{"compound": "Mg2C3", "space_group": "Pnnm", "system": "(001) biaxial strain, ε = +2%", "method": "HSE06 hybrid DFT", "calculated smallest direct gap [eV]": 3.245, "hole mass (harmonic mean over directions) [m_e]": 1.145, "energy relative to the unstrained cell [meV/atom]": 6.481, "mean in-plane stress, positive in tension [GPa]": 4.189}
{"compound": "Ag2ZnGa2S5", "space_group": "Cm", "method": "r2SCAN meta-GGA", "hole mass (harmonic mean over directions) [m_e]": 0.833}